Simulation summary

- PbMgI4 (R-3m): rev-vdW-DF2 mass density 5.469 g cm⁻³, average nearest-neighbor distance ⟨d$_{NN}$⟩ 2.978 Å, lattice parameter along the a axis 5.957 Å, average nearest-neighbor distance at the 2-coordinate Pb site 3.181 Å